Computed values

zinc-blende SiC, Ir dopant on a C site (Ir_C), q = +1, defect density 1×10²⁰ cm⁻³, without phonon-carrier scattering / r2SCAN + T-matrix and Boltzmann transport (remark: this method missed its lab check on dopants that give free carriers; the defect's scattering is probably a little low) / thermal conductivity (lattice part, 200 K) 195 W/m-K / thermal conductivity (lattice part, 400 K) 141 W/m-K / thermal conductivity (lattice part, 600 K) 109 W/m-K